Calculated properties

the reaction Pt(CH2CCH2)* → Pt* + CH2CCH2* on Pt(111) by rev-vdW-DF2 (remark: the saddle has no imaginary mode on a rigid slab) → TS Pt···C distance (bond cleavage) 2.77 Å, net Bader charge of the adsorbate at the transition state -0.04 e, E_ZPE(TS) − E_ZPE(IS) -0.01 eV
reaction Pt(CH3)2(CO)2* → Pt(CH3)(CO)2* + CH3* on Si-terminated PtSi(011) (axes b < a < c) precovered with 3.8 CH3 per nm², 1.58 nm² cell by rev-vdW-DF2 → TS Pt···C distance (bond cleavage) 2.32 Å, imaginary frequency of the transition state (magnitude, rigid slab) 130 1/cm, net Bader charge of the adsorbate at the transition state -1.12 e, E_ZPE(TS) − E_ZPE(IS) -0.02 eV